Simulation summary

cubic gallium arsenide, defect pair of a tellurium atom occupying an arsenic lattice site and a gallium vacancy defect, charge 0, spin 1, about C3v symmetry, nucleus: As with 3 Ga at 2.44 to 2.46 Å, with the most spin, mean of 3 alike by hybrid DFT (HSE06) (remark: the ground state is unsure; probably depends on the cell's size; the isotropic part lacks core polarization; in a test radical the isotropic part was over 25% off the all-electron value) → ⁷⁵As principal hyperfine coupling constant of smallest magnitude 122 MHz, ⁷⁵As hyperfine principal component A<sub>2</sub> (ordered by magnitude) 126 MHz, ⁷⁵As principal hyperfine coupling constant of largest magnitude 302 MHz
silicon carbide (SiC) [P6<sub>3</sub>mc], Ni in an interstitial site at the Si core of the sessile vacancy-type Frank partial, 4H, 1/4[0001] Burgers vector, ⟨11-20⟩ line, (0001) fault, lowest core configuration found, one defect per 12.3 Å of dislocation line by HSE06 on r2SCAN geometries (remark: the same calculation in r2SCAN missed its lab check in Si; the clean core has a lower form, which was corrected for; the core shifts or is rebuilt, so it depends on the defects' spacing) → defect–dislocation binding energy at E<sub>F</sub> = E<sub>V</sub> + 0.59 eV, positive for attraction 3.84 eV, defect–dislocation binding energy at E<sub>F</sub> = E<sub>V</sub> + 2.27 eV, positive for attraction 2.35 eV
a-SiO<sub>2</sub> carrying 1.4 free OH nm⁻², ligand transfer O* + CH3COCl → O-CO(CH3)* + Cl*, which hands Cl to a top Si atom (originally bonded to 4 O), cell area 1.45 nm² by r2SCAN+rVV10 (remark: one patch of a glass that a learned potential made; the site is in a strained three-membered ring; the surface is metastable, as it has a lower form) → ZPE correction to the activation energy from the adsorbed state -0.03 eV, ZPE correction to E<sub>TS</sub> (referenced to separated reactants) 0.03 eV, zero-point energy correction to the pre-reaction adsorption energy 0.06 eV, ZPVE correction to ΔE<sub>rxn</sub> (product relative to separated reactants) 0.07 eV
ferroelectric orthorhombic (Pca2_1) ZrO<sub>2</sub> with 1.56% uncompensated oxygen vacancies (per O site), film normal (111), +2% biaxial strain, Zr<sub>32</sub>O<sub>63</sub> supercell, collective polarization reversal by polar-spacer layer role swap by DFT (r2SCAN) (remark: not checked against measurements) → ΔE<sub>sw</sub> (switching barrier) 28.1 meV per formula unit, ΔE between final and initial polarization states, E<sub>final</sub> − E<sub>initial</sub>, with dopants kept on their original sites 8.5 meV per formula unit, ½ΔP on switching, c-axis component 45.5 μC cm⁻²
HF/HCl-induced Si–N scission in Si(CH<sub>3</sub>)<sub>3</sub>-NHSiH<sub>3</sub> (a cluster mimicking SiCN) in aqueous medium, 3 additional explicit water molecules, 1 M preassociated etchant, direct pathway without adduct formation by r2SCAN-D4/SMD//B3LYP-D4 (remark: this method missed its lab check) → ΔG(separated reactants → reactant complex) at 25 °C -12.8 kJ/mol, transition-state free energy at 25 °C for silicon–fluorine bond formation, silicon–nitrogen bond cleavage and 2 hydrogen transfers, referenced to infinitely separated reactants 25.9 kJ/mol, free energy of the product complex with respect to the isolated reactants at 25 °C -57.1 kJ/mol
m-HfO<sub>2</sub>(010) clad between W(110) electrode layers, W atom (bonded to 10 W at 2.65 to 3.15 Å and 1 Hf at 3.15 Å; 3.8 Å from the defect's centre; in the electrode's outer plane) at N on O's site (1.5 Å outside the electrode's outer plane) in a stack by r2SCAN ΔSCF (remark: atoms' shifts narrowly missed their lab check; one small model of the interface; atoms move off their sites) → W 4f7/2 BE (vs. E<sub>F</sub>, calibrated to one measured line) 30.51 eV, W 4f core-level shift relative to the mean binding energy inside the defect-free electrode -0.51 eV
gas-phase RhCl3 + In(CH3)3 ligand-exchange product complex before dissociation into Rh(CH3)Cl2 and In(CH3)2Cl, 2S+1 = 1 by ωB97X-D3(BJ) → Rh-Cl bond length (bond that breaks during the reaction) 4.43 Å, Mayer bond order (MBO) of the Rh–Cl bond cleaved during the reaction 0.00, In-C bond length (bond that breaks during the reaction) 3.10 Å, Mayer bond order (MBO) of the In–C bond cleaved during the reaction 0.00, Rh–C distance (bond formed in the reaction) 2.00 Å, rhodium-carbon bond order from Mayer analysis for the bond that the reaction forms 1.08
zinc-blende ZnSe [F-43m], Pb on Zn's site, in its lowest form at each charge by DD-r2SCAN (remark: not checked against measurements) → diagonal component of the isotropic elastic dipole tensor, P<sub>11</sub> = P<sub>22</sub> = P<sub>33</sub> (charge state +2, E<sub>F</sub> at VBM, positive for lattice expansion) 10.3 eV
splitting of surface-bound RhCl3 into surface-bound RhCl2 and Cl on the Al/Rh-terminated (110) face of RhAl already carrying 15.8 adsorbed rhodium atoms per square nanometer, lateral cell area: 1.01 nm² by RPBE//rev-vdW-DF2 (remark: the surface itself rearranges; the clean surface's value is doubtful) → change in transition-state energy from the clean surface, with both energies relative to the gas -0.41 eV
the aqueous conversion of [Hg(C2H8N2)(OH)(H2O)]⁺ (distorted seesaw, singlet, ligand bound by 2 amine N) to [Hg(C2H8N2)(OH)]⁺ (T-shaped, singlet, ligand bound by 2 amine N), balanced by liquid water; ligand, in any protonation state: ethylenediamine by PBE0-D3(BJ)/SMD//B3LYP-D4 with no outer waters (remark: not checked against measurements) → change in standard Gibbs free energy at 25 °C -7.4 kJ/mol
substrate-free ZrO<sub>2</sub> film 6 cation layers thick, cut parallel to the (101) plane of the tetragonal P42/nmc crystal, indexed to lattice parameters 3.6, 3.6 and 5.2 Å, clean slab, each 45 Å² surface cell containing 1 O vacancy and 1 Mg on second-cation-layer Zr sites by PBEsol on r2SCAN+rVV10 geometries (remark: not checked against measurements) → E<sub>sol</sub>, Mg from rock-salt MgO, monoclinic ZrO<sub>2</sub> given off 0.142 eV per Mg, change in vacuum-level offset upon doping (face nearer the dopants minus far face) -0.89 eV
bare Si(111), with adatoms and rest atoms (2×2), etch step CCl4(g) → CCl3 (on 1 Si) + Cl (on 1 Si) (CCl4 breaking its C-Cl bond), 1.54 nm² cell by rev-vdW-DF2//r2SCAN+rVV10 (remark: not checked against measurements) → ΔE‡ relative to the adsorbed state 0.15 eV, apparent activation barrier relative to the separated reactants -0.45 eV, E<sub>b</sub>,rev 2.96 eV, overall activation barrier (maximum energy increase from any state to a subsequent one) 0.15 eV
Al<sub>3</sub>GaP<sub>4</sub> [P-43m], tantalum atom occupying a gallium lattice site, chemically ordered alloy by r2SCAN with HSE06 band edges (remark: such peaks were too low in GaN) → E<sub>em</sub> (radiative h⁺ capture, initial charge 0) 1.12 eV
cubic diamond (carbon), substitutional zinc, -1 charge state, S = 1/2, near-C3v symmetry by PBEsol on HSE06 geometries (remark: a mean over unlike nuclei or directions) → spin population summed over all C atoms 0.86 electrons, spin population summed over all Zn atoms 0.14 electrons
CdI2-type hafnium disulfide, gold atom occupying a hafnium lattice site by r2SCAN+rVV10 (remark: the spin is unsure; a lower state may be missing) → unpaired-electron count n<sub>unp</sub> at a net charge of -3 0.0
V_As near the interface of coherently strained In<sub>0.5</sub>Ga<sub>0.5</sub>P on GaAs(001), 4.9-Å depth into GaAs relative to interface 1, bonded to 4 Ga atoms by hybrid DFT (HSE06) (remark: one site in one model; the defect moves or rebonds away from this site; not converged with the cell's size; this method missed its lab check) → defect effective U parameter centered on charge state -1 0.52 eV, defect effective U parameter centered on charge state -2 -0.45 eV
Mo substitution for Si at the (101) TB in MnP-type NiSi, solute concentration at the boundary of 1 atom/1.01 nm² by DFT (r2SCAN) (remark: not checked against measurements; the fracture surfaces are metastable; may depend strongly on the coverage) → Rice-Wang change in work of separation per solute atom, solute at its most stable site on either fracture surface (negative if embrittling) 0.13 eV, Δ(2γ_int), solute at its most stable site on either fracture surface 0.02 J/m2, surface binding energy of the solute with respect to a substitutional site in bulk NiSi, most stable site on either fracture surface, negative for binding -1.11 eV
B diffusion along the coincidence interface of Cu(111) with N-terminated WC-type TaN(0001), matched at 4:3 surface cells, rotated by 30°, TaN strained by -0.6% and -0.6% by DFT-PBEsol (remark: the same calculation in r2SCAN missed its lab check; an idealized interface) → B interstitial migration barrier along [-101] 1.16 eV, B interstitial migration barrier along [1-21] 1.16 eV
hexagonal lanthanum oxide, defect pair of a nitrogen atom occupying an oxygen lattice site and a silicon atom occupying a lanthanum lattice site, charge +1, spin 1/2, on the O site with 6 La at a mean 2.73 Å, about Cs symmetry, nucleus: O with 4 La at 2.35 to 2.49 Å, 4.73 Å from the atom with the most spin by hybrid DFT (HSE06) (remark: this charge is never the stable one) → ¹⁷O A<sub>iso</sub> -9.19 MHz, anisotropic part b of the ¹⁷O hyperfine interaction (A∥ = a<sub>iso</sub> + 2b) -3.14 MHz, ¹⁷O quadrupole coupling constant -0.75 MHz, asymmetry parameter η 0.73, N↑ − N↓ in the atom's Voronoi cell 0.019 electrons, s contribution to the site's PAW-sphere spin magnetisation 0.001 electrons
Ti(NMe2)4 adsorbed on bare β-Si3N4(0001), molecularly adsorbed at 0.67 per nm² by r2SCAN+rVV10 (remark: not checked against measurements; the surface is metastable, as it has a lower form; at best metastable, as a reacted form is lower in r2SCAN+rVV10) → E<sub>slab</sub>+ads − E<sub>slab</sub> − E<sub>ads</sub>,free -5.85 eV
amorphous oxide of In and Ga in the atomic ratio 3:1, In atom (bonded to 6 O; to 5 O without the defect; 3.23 Å from the defect) at interstitial H (charge -1; as a hydroxyl; nearest metals In at 2.5 Å, In at 2.5 Å, In at 2.6 Å, In at 2.8 Å and In at 3.2 Å) by DFT (r2SCAN) (remark: not checked against measurements; a learned potential made the glass; metals trap two of the electrons, and in HSE06 such forms are almost never as stable as charge +1; includes a lasting rearrangement of the glass; without the cell's charged background, about 0.2 eV higher per unit of positive charge; with the core hole its sign may differ) → initial-state In 1s core-level shift (CLS) from the mean In binding energy in the defect-free film -0.22 eV, change in the atom's initial-state In 1s binding energy on introducing the defect -0.27 eV
a shorted capacitor of polar (Pca21) Hf0.5Zr0.5O2 (001) between Ta-ended TaN(111) electrodes, 8 cation planes thick, ordered alloy, rock-salt TaN strained to fit the film, abrupt single-domain model, polarization counted from cubic fluorite, with 1/2 F added for each outermost cation at its top interface, polarized toward the top interface by r2SCAN+rVV10 (remark: not checked against measurements; an electrode reconstructed; an electrode reconstructed in the reference capacitor) → change in electron barrier height at the top interface relative to the stoichiometric interface -1.06 eV
amorphous Si2N2O with 1.7 NH2, 3.4 OH and 3.4 NH per nm², etch step (*N)(*O)2Si(NH2) + HF(g) → (*N)(*O)2SiF + NH3(g) (HF replacing NH2, with a neighbouring group of the surface as the proton's relay), at the Si that starts bonded to O at 1.63, O at 1.64, N at 1.71 and N at 1.72 Å, whose 1.71 Å bond breaks, 1.18 nm² cell by rev-vdW-DF2//r2SCAN+rVV10 (remark: not checked against measurements; its edge-sharing tetrahedra may be unusually reactive; one patch of a glass that a learned potential made; one site of one small amorphous model; the surface is metastable, as it has a lower form) → overall reaction energy (isolated reactants to isolated products) -0.81 eV, adsorbed product complex energy with respect to the isolated reactants -1.17 eV, desorption energy of the gas-phase product 0.36 eV
amorphous indium gallium zinc oxide with an atomic ratio of In:Ga:Zn = 4:1:1, H atom (neighbours Ga at 1.72 Å (which has 2 O), In at 2.07 Å (5 O), In at 2.34 Å (5 O); nearest O at 2.58 and 2.86 Å) at an O vacancy holding one H (charge 0; as H on metal; the missing O was bonded to 3 In; nearest metals Ga at 2.0 Å, In at 2.3 Å, In at 2.3 Å, In at 2.6 Å and In at 3.7 Å) by LAK on r2SCAN geometries (remark: a learned potential made the glass; the structure isn't a minimum in HSE06; it may ionize in a larger cell; this form is never the stable one in HSE06) → atomic s spin population ρ<sub>s</sub> in the PAW sphere 0.022 electrons